compound & symmetry & system & theory & remark & result \\
\hline
scheelite-type strontium tungstate & - & Hf$_\text{W}$, 12.5% Hf & DD-r²SCANH & - & calculated largest E$_{g}$ near the Fermi energy 4.109 eV; calculated gap between the highest occupied and lowest unoccupied levels 0.000 eV; net magnetic moment of the simulation cell (spin only) 2 μB; maximum atom-resolved spin moment 0.476 μB \\
barium strontium gold oxide (BaSr$_{3}$Au$_{2}$O) & #71 & - & r²SCAN & - & ΔE$_{f}$ -1.23 eV per atom \\
Sc2VAlO6 & R3 & Si substituting for Al, 1 in 4 & HSE & - & net magnetic moment of the simulation cell (spin only) 9 μB \\
In$_{2}$TeS & #31 & - & PBE0-1/3 & - & calculated energy band gap 2.18 eV \\
Na4GaI5 & C2/m & (100) surface, 13.1 Å film & GGA-PBEsol & - & IP 4.77 eV \\
In2Ga3P4As & Cm & (010) surface, 6.0 Å film & GGA-PBEsol & - & E$_{vac}$ − E$_{CBM}$ 4.87 eV \\
yttrium ruthenium oxide (Y$_{7}$RuO$_{12}$) & #2 & far pair & GGA-PBEsol & doubtful: the cells may differ in a second way, such as a distortion that only some of them made, so their differences needn't come from the stated change & pair binding energy (negative = bound) -0.088 eV \\
intermetallic Ti$_{5}$NbCo$_{6}$(010) surface & #71 & 9.7 Å film & r²SCAN & - & surface energy γ 2.94 J m-2 \\
NiCoY$_{2}$B$_{2}$N$_{2}$ & #115 & Zn$_\text{Co}$, 1 in 4 & r²SCAN & - & energy of substitution 1.01 eV \\
rubidium lithium arsenide (Rb$_{2}$LiAs) & #63 & - & rMS-RPBEl & doubtful & directional harmonic mean hole mass ⟨1/m$_{h}$*⟩⁻¹ 3.276 m_0 \\
Mg5RhCu4 & P4/mmm & neutral Mg-on-Cu antisite (14-fold site), 40-atom cell, from the pure elements & r²SCAN+SOC & doubtful: it includes the strain energy of another functional's geometry & formation energy E$_{f}$ 0.39 eV \\
Bi$_{2}$Sb$_{2}$Te$_{3}$(11-20) surface & #166 & 6.6 Å film & HSE & doubtful: it includes the strain energy of another functional's geometry & surface energy γ 0.35 J m-2 \\
intermetallic NbNi$_{2}$Al(110) surface & #123 & 9.8 Å film & PBEsol+DMFT & - & maximum dynamically screened moment of a d shell in the paramagnetic state 0.233 μB; maximum instantaneous local moment of a d shell 1.794 μB; mass enhancement m*/m 1.264 \\
SbP5 & Cm & As substituting for P (site 2 of 5), 1 in 30 & r²SCAN+D3(BJ) & - & calculated gap between the highest occupied and lowest unoccupied levels 0.000 eV \\
yttrium scandium indium nitride (YSc$_{3}$In$_{2}$N$_{6}$) & #5 & - & HSE & - & calculated largest E$_{g}$ near the Fermi energy 2.589 eV; calculated gap between the highest occupied and lowest unoccupied levels 2.589 eV \\
Ti2C & I41/amd & Sb substituting for Ti, 1 in 16 & TM & - & DOS within ~0.4 eV of E$_{F}$ 0.585 states/eV per atom \\
intermetallic Pd$_{4}$Au$_{4}$Ag & #139 & - & r²SCAN & - & DOS within ~0.2 eV of E$_{F}$ 0.522 states/eV per atom \\
YbIr2 & Fd-3m & - & r²SCAN & - & DOS within ~0.4 eV of E$_{F}$ 0.805 states/eV per atom \\
NaIrPb2O6 & R3 & neutral Pb-on-Na antisite, 40-atom cell, from the pure elements & HSE & doubtful: it includes the strain energy of another functional's geometry & formation energy E$_{f}$ 1.34 eV \\
HfNiGe2 & Pmn21 & (100) surface, 7.8 Å film & BLYP & doubtful: it includes the strain energy of another functional's geometry & surface energy γ 0.76 J m-2 \\
cobalt titanium germanide (CoTi$_{2}$Ge$_{2}$) & #127 & (100) slab, 12.1 Å film & LDA & - & calculated energy band gap 0.00 eV \\
AgSbS2 & Pnma & (010) surface, 9.6 Å film & PBEsol+D3(BJ) & - & E$_{vac}$ − E$_{CBM}$ 4.11 eV \\
lanthanum silver silicide (La$_{2}$AgSi$_{3}$) & #187 & - & r²SCAN & - & DOS within ~0.4 eV of E$_{F}$ 0.489 states/eV per atom \\
MgRb$_{2}$IBr$_{3}$ & #12 & - & GGA-PBEsol & - & average volume per atom 36.6 Å^3/atom \\